{"compound": "Mo3Al", "space_group": "Pm-3n", "system": "dissolved Nb, rich limits set by the pure elements or spontaneous vacancies, ignoring other compounds", "method": "RPBE on r²SCAN geometries", "remark": "the same calculation in r2SCAN missed its lab check; this route is in doubt", "activation energy for Mo-vacancy-mediated diffusion at equilibrium under Mo-rich conditions, referenced to the most stable site [eV]": 6.26, "equilibrium activation energy for diffusion by the Mo vacancy mechanism, relative to its most stable site (Al-rich limit) [eV]": 5.96}
{"compound": "MoC", "space_group": "P-6m2", "system": "dissolved Au, rich limits set by the pure elements or spontaneous vacancies, ignoring other compounds", "method": "RPBE on r²SCAN geometries", "remark": "the same calculation in r2SCAN missed its lab check", "activation energy for Mo-vacancy-mediated diffusion at equilibrium under Mo-rich conditions, referenced to the most stable site [eV]": 8.06, "equilibrium activation energy for diffusion by the Mo vacancy mechanism, relative to its most stable site (C-rich limit) [eV]": 7.69}
{"compound": "Mo3Si", "space_group": "Pm-3n", "system": "solute Pd atoms, rich limits set by the pure elements or spontaneous vacancies, ignoring other compounds", "method": "optB86b-vdW on r²SCAN geometries", "remark": "the same calculation in r2SCAN missed its lab check; this route is in doubt", "activation energy for Mo-vacancy-mediated diffusion at equilibrium under Mo-rich conditions, referenced to the most stable site [eV]": 5.22, "equilibrium activation energy for diffusion by the Mo vacancy mechanism, relative to its most stable site (Si-rich limit) [eV]": 3.55}